Simulation summary

crystal	case	functional	remark	result
Cl + Os system (two neutral atoms in free space)	spin-polarized (unrestricted), lowest state found	scalar-relativistic r²SCAN	-	net number of unpaired electrons at 1.3 Å 1; net number of unpaired electrons at 1.4 Å 1; net number of unpaired electrons at 1.5 Å 3; net number of unpaired electrons at 1.6 Å 3; net number of unpaired electrons at 1.8 Å 3; net number of unpaired electrons at 2 Å 3
C + Te system (two neutral atoms in free space)	spin-polarized (unrestricted), lowest state found	scalar-relativistic LDA	unlike r2SCAN's	net number of unpaired electrons at 1 Å 0.00
As + Zr system (two neutral atoms in free space)	spin-polarized (unrestricted), lowest state found	scalar-relativistic PBE0	unlike r2SCAN's	net number of unpaired electrons at 1.6 Å 1
Cs + Bi system (two neutral atoms in free space)	spin-polarized (unrestricted), lowest state found	scalar-relativistic r²SCAN	-	net number of unpaired electrons at 1.6 Å 0.00; net number of unpaired electrons at 1.8 Å 0.00; net number of unpaired electrons at 2 Å 0.00; net number of unpaired electrons at 2.2 Å 0.00; net number of unpaired electrons at 2.4 Å 0.00; net number of unpaired electrons at 2.6 Å 0.00
Kr + Bi system (two neutral atoms in free space)	spin-polarized (unrestricted), lowest state found	scalar-relativistic ωB97M-V	unlike r2SCAN's	net number of unpaired electrons at 0.6 Å 3; net number of unpaired electrons at 2.6 Å 1
Ge + Cs system (two neutral atoms in free space)	spin-polarized (unrestricted), lowest state found	scalar-relativistic LDA	unlike r2SCAN's	net number of unpaired electrons at 0.5 Å 3
Na + Mg system (two neutral atoms in free space)	spin-polarized (unrestricted), lowest state found	scalar-relativistic r²SCAN	-	net number of unpaired electrons at 0.35 Å 1; net number of unpaired electrons at 0.4 Å 1; net number of unpaired electrons at 0.45 Å 1; net number of unpaired electrons at 0.5 Å 1; net number of unpaired electrons at 0.6 Å 3; net number of unpaired electrons at 0.7 Å 1
isolated neutral F–F atom pair	spin-polarized (unrestricted), lowest state found	scalar-relativistic ωB97M-V	unlike r2SCAN's	net number of unpaired electrons at 0.45 Å 2
an isolated pair of neutral Zr and Pb atoms	lowest electronic state found, spin-unrestricted	scalar-relativistic r²SCAN	spin-contaminated, so the true ground state's may differ	net number of unpaired electrons at 0.5 Å 2; net number of unpaired electrons at 2.2 Å 0.00
La + Hf system (two neutral atoms in free space)	spin-polarized (unrestricted), lowest state found	scalar-relativistic LDA	unlike r2SCAN's	net number of unpaired electrons at 0.7 Å 3
O + Fe system (two neutral atoms in free space)	spin-polarized (unrestricted), lowest state found	scalar-relativistic r²SCAN	-	net number of unpaired electrons at 0.4 Å 2; net number of unpaired electrons at 0.45 Å 2; net number of unpaired electrons at 0.5 Å 2; net number of unpaired electrons at 0.6 Å 2; net number of unpaired electrons at 0.7 Å 2; net number of unpaired electrons at 0.8 Å 2
He + Te system (two neutral atoms in free space)	spin-polarized (unrestricted), lowest state found	scalar-relativistic r²SCAN	-	net number of unpaired electrons at 1.4 Å 0.00; net number of unpaired electrons at 1.5 Å 0.00; net number of unpaired electrons at 1.6 Å 0.00; net number of unpaired electrons at 1.8 Å 0.00; net number of unpaired electrons at 2 Å 2; net number of unpaired electrons at 2.2 Å 2